Crystal  Space group  System  Method  Density-of-states mass of the electrons in HSE06 without spin-orbit coupling [mₑ]
Cu3PSe2S2  Pmn21  carriers: electrons  HSE06 without spin-orbit coupling, at 300 K  0.85